Calculated properties

r2SCAN+rVV10 predicts that an O atom (bonded to C and Si; one of 3 alike) of intact adsorbed (3-aminopropyl)triethoxysilane on ($\bar{1}$11)-oriented monoclinic ZrO$_2$ after surface hydroxylation (4.5 × 10¹⁴ OH/cm² in bridging sites) (coverage 0.75 per nm²) (remark: a bond of the surface opens) has a bond length O-C of 1.43 Å, a bond length O-Si of 1.64 Å and a height above the adsorbate-free surface's top heavy atom of 4.7 Å. r2SCAN+rVV10 predicts that an O atom (bonded to C and Si; one of 2 alike) of intact adsorbed Si(OEt)4 on bare (0001) β-Si$_3$N$_4$ (coverage 0.67 per nm²) (remark: the surface is metastable, as it has a lower form; partly dissociated, with a bond stretched by over 18%) has a bond length O-C of 1.43 Å, a bond length O-Si of 1.63 Å and a height above the adsorbate-free surface's top heavy atom of 2.5 Å. r2SCAN+rVV10 predicts that an O atom (in a molecule with no bond to the surface; bonded to C; accepting an H bond from O) of intact adsorbed EtCOOH on low-cristobalite SiO$_2$ (101) facet carrying trimethylsilyloxy groups at 2.4/nm² and OH at 2.4/nm² (coverage 0.61 per nm²) (remark: one of several forms of this termination; at best metastable, as a reacted form is lower) has a bond length O-C of 1.22 Å, a hydrogen-bond length from H to its acceptor (accepted from O) of 1.74 Å and a height above the adsorbate-free surface's top heavy atom of -1.7 Å.